Calculated properties

HfN2Zn (I-42d, tetragonal), +2.4% biaxial strain parallel to (001) / r2SCAN / atomic volume 13.7 Å^3/atom
Cu3Sc3Se8Si (P-4, tetragonal) / RS-DDH / calculated direct band gap 2.490 eV
Zr5Zn (P-62m), +0.75% shear strain between [1-100] and [11-20] / HISS / calculated band gap 0.00 eV
As2CaK2Mg (P-4m2, tetragonal) / r2SCAN / calculated band gap 1.71 eV
CuNbPt2 (P4/mmm, tetragonal) / HISS / calculated band gap 0.00 eV
AlNiRuTi (F-43m, cubic) / HISS / lowest zone-center optical phonon frequency (negative if imaginary) 209.9 cm⁻¹
CdZn5O6 (P31m) / DD-RSH-CAM / calculated band gap 3.37 eV
BGaP2 (R3m, rhombohedral), +1% biaxial strain parallel to (10-10) / HSE06 / calculated band gap 1.06 eV